Computed values

crystal, symmetry, functional, remark, formation energy [eV/atom]
ScNi5, F-43m, DFT-HSE06, -, -0.12
tetragonal YMoGe, P4/nmm, DFT (LDA), -, -0.57
cubic W7Ir, Pm-3, optB88-vdW, doubtful: it includes the strain energy of another functional's geometry, 0.03
tetragonal CoPtNi2N, P4/mmm, MACE-MPA-0 (machine-learned potential), not the ground state, -0.02